First-principles data

Formula & Symmetry & Case & Theory & Remark & Result \\
\hline
Si & - & Cl$_{\mathrm{i}}$ center, charge +1, no free-carrier scattering, 1e20 defects/cm³ & PBEsol (partly with r²SCAN force constants) + T-matrix and Boltzmann transport & the same calculation in r2SCAN missed its lab check on dopants that give free carriers; from a small supercell, whose images affect the defect strongly; rough, as an atom is too loosely held to be harmonic & lattice thermal conductivity at 300 K (free paths limited by boundaries to 20 nm) 12.1 W/(m K); lattice thermal conductivity at 300 K (free paths limited by boundaries to 100 nm) 23.0 W/(m K); lattice thermal conductivity at 300 K (free paths limited by boundaries to 1000 nm) 39.1 W/(m K) \\
one Mo atom on free-standing pristine monolayer h-BN, at 2% biaxial tension & - & - & rev-vdW-DF2 on r²SCAN+rVV10 geometries & the same calculation in r2SCAN+rVV10 missed its lab check & binding energy (at its deepest site, against the free atom, positive if bound) 0.27 eV; energy relative to the free atom (at the transition state for passing through) 4.26 eV \\
clean cobalt (0001) surface & - & tetrakis(dimethylamido)hafnium adsorbed on a full inhibitor layer of acetylacetone (enol) (bound by Hacac → C5H7O2* + ½ H2; 2.7 per nm²), less one molecule per cell,, 1.47 nm² cell & r²SCAN+rVV10 & not checked against measurements & molecular adsorption energy (negative if bound) -0.73 eV \\
the gas-phase dissociative electron attachment e⁻ + MoSF → MoF + S⁻ & - & - & r²SCAN-D4//ωB97X-D3(BJ) & not checked against measurements & thermochemical threshold energy at 0 K 2.54 eV \\
gas-phase dissociative ionization e⁻ + TiCl4(NMe3) → TiCl3(NMe3)⁺ + Cl + 2 e⁻ & - & - & B2GP-PLYP-D3(BJ)//ωB97X-D3(BJ) & not checked against measurements & thermochemical threshold energy at 0 K 9.96 eV \\
gas-phase dissociative electron attachment e⁻ + InMe(PH3) → In(PH3)⁻ + CH3 & - & - & ωB97M-V//ωB97X-D3(BJ) & not checked against measurements & thermochemical threshold energy at 0 K 2.05 eV \\
Si at the Σ17 (530)[001] symmetric tilt grain boundary in bcc Mo & - & one solute atom per 0.87 nm² & RPBE & only its sign in r2SCAN was checked against measurements & Rice-Wang change in the work of separation per solute atom (negative if embrittling) (solute at its most stable site on either fracture surface) -1.04 eV \\
GaP & F-43m & Ge on P's site at the intrinsic stacking fault on (111), charge -1 & HSE06 on r²SCAN geometries (VASP) & not checked against measurements; uncertain by about 0.005 eV from the potential step across the fault & segregation energy (on the site nearest the fault plane, negative if bound, from the side of the polar fault on which the guest's energy is lower) -0.003 eV; segregation energy (on the lowest site near the fault, negative if bound, from the side of the polar fault on which the guest's energy is lower) -0.005 eV \\
the reaction Al(C2H5)2I* → Al(C2H5)2* + I* on Al-terminated θ-CuAl2(001) & - & - & optB88-vdW//rev-vdW-DF2 & this method puts whole depositions too far uphill & reaction energy (each species adsorbed separately) 0.30 eV \\
SeO + Cl channel of gas-phase SeOCl dissociation & - & - & CCSD(T)//ωB97X-D3(BJ) & not checked against measurements & bond dissociation energy at 0 K 2.24 eV \\
β-SiC & - & V$_{\mathrm{Si}}$–H$_{\mathrm{i}}$ center, 3C polytype, charge -1, spin 1, about C3v symmetry, nucleus: C with 4 Si at 1.87 to 1.91 Å, 2.97 Å from the atom with the most spin, mean of 3 alike & HSE06 hybrid DFT & - & principal ¹³C hyperfine value (smallest in size) 3.72 MHz; principal ¹³C hyperfine value (middle in size) 3.77 MHz; principal ¹³C hyperfine value (largest in size) 7.88 MHz; core-polarization part of the isotropic ¹³C hyperfine coupling -1.29 MHz \\
zinc-blende SiGe & F-43m & vacancy of Si, an ordered alloy, charge -2, spin 1, about C3v symmetry, nucleus: Si with 4 Ge at 2.40 to 2.44 Å, 4.45 Å from the atom with the most spin, mean of 3 alike & r²SCAN on HSE06 geometries & the ground state is unsure & net spin on the atom (in its Voronoi cell) 0.017 electrons \\